Simulation summary

HfSc₄N₅ (Immm, no. 71)
functional: r2SCAN meta-GGA
elastic constant (C44): 181 GPa
elastic constant (C55): 172 GPa
elastic constant (C66): 182 GPa

Bi₂PdCa (Cmcm, no. 63)
functional: r²SCAN+rVV10
states at the Fermi level: 0.45 per eV per atom

AgCuMg₂As₂ (Pm, no. 6)
functional: r2SCAN meta-GGA
resistivity times mean free path along worst axis: 621 ×10⁻¹⁶ Ω m²

Sn₂PtBa (R3̄m, no. 166)
functional: r2SCAN meta-GGA
nearest neighbours (Pt–Sn): 2.77 Å
nearest neighbours (Ba–Sn): 3.49 Å